Computed values

AgAlTe2 [I-42d], Ni substituting for Ag, 1 in 8 by DFT-r2SCAN -> substitution energy 0.8 eV
Y3Ag2Ga [P4/mmm, No. 123] by DFT-HSE06 -> computed band gap 0.0 eV
HfMoO4 [I41/amd, No. 141] by DFT-PBEsol -> elastic constant C44 96.88 GPa, largest spin moment on one atom 1.381 μB, Poisson's ratio (Hill average) 0.294, longitudinal speed of sound in a polycrystal 7.046 km/s, transverse speed of sound in a polycrystal 3.803 km/s, elastic Debye temperature 581.8 K
Pb7Bi4Se13 [P-1], neutral Se vacancy (site 7 of 7), 48-atom cell, from the pure elements by DFT-r2SCAN -> defect formation energy 1.9 eV
Ta3NbW8 [P3m1] by DFT-r2SCAN -> density of states within about 0.4 eV of the Fermi level 0.480 states/eV per atom
ZrNb2MoS8 [P3m1, No. 156], neutral missing S atom (VS) (site 6 of 8), 36-site supercell by DFT-r2SCAN (remark: doubtful: the cells may differ in a second way, such as a distortion that only some of them made, so their differences needn't come from the stated change) -> density of states within about 0.4 eV of the Fermi level 0.365 states/eV per atom, spin polarisation near the Fermi level -17.88 %
V8Cr [I4/mmm], (101) surface, 11.1 Å film by DFT-HSE06 -> density of states within about 0.2 eV of the Fermi level 0.958 states/eV per atom
PdAu6Cu [P4/mmm], neutral Au vacancy (next to 8 Au and 4 Pd), 32-atom cell by HSEsol -> density of states within about 0.4 eV of the Fermi level 0.253 states/eV per atom